Calculated properties

crystal; space group; theory; result
C10H14CdN4O4; P-1; r2SCAN+rVV10; "avg. on-site spring constant k of Cd 133 N/m; avg. on-site spring constant k of C 833 N/m; avg. on-site spring constant k of O 401 N/m; avg. on-site spring constant k of N 750 N/m; avg. on-site spring constant k of H 227 N/m"
pyrite-type IrO2; -; DFT (r2SCAN); "avg. on-site spring constant k of Ir 616 N/m; avg. on-site spring constant k of O 299 N/m"